Q: What does rev-vdW-DF2 give for the reaction Ti(NH3)CpCl* → TiCpCl* + NH3* on N/Ti-terminated TiN(100) (remark: this method puts whole depositions too far uphill)?
A: The energy change of the surface reaction, each species adsorbed on its own is -0.24 eV.

Task: estimate the PBEsol result for the band of the antisymmetric La-O stretch of OH bonded to three La (mixed with the bend of OH bonded to three La; one mode per cell) at the reacting site before the step O-H* + SiMe3(NMe2) → O-SiMe3* + HNMe2 on hydroxylated h-La2O3(0001) slab carrying 10.0 OH groups per nm² (cell covering 1.2 square nanometres) (remark: not checked against measurements; one of several forms of this termination; less sure, as it couples to atoms that were held).
Answer: surface-normal component of the infrared intensity per cell 0.6 km/mol

Q: What does TASK give for interstitial H near the interface of Al2O3 on cation-terminated In0.5Ga0.5As(001) (4.3 Å into the In0.5Ga0.5As from interface 1, the upper cation-terminated (001) face of In0.5Ga0.5As against Al2O3, bonded to 1 As at charge +1, bonded to 1 Ga at charge -1) (remark: one site in one model; a metastable level in HSE06; the same calculation in HSE06 missed its lab check)?
A: The (0/-1) charge transition level above the VBM of In0.5Ga0.5As is 0.17 eV.

Task: estimate the r²SCAN on r²SCAN+rVV10 geometries result for a surface N atom (bonded to 3 Ga, and to Si of the adsorbate; 0.2 Å above the adsorbate-free surface's top heavy atom) beside reacted SiHCl3 (split into Cl2HSi (on Ga and N) and Cl (on Ga)) on bare GaN(10-10) surface (adsorbed at an areal density of 1.01/nm²) (remark: other products may be lower).
Answer: Bader atomic charge q(N) in the electronic ground state -1.88 e and Bader atomic charge q(N) in the core-hole final state, hole charge counted -1.51 e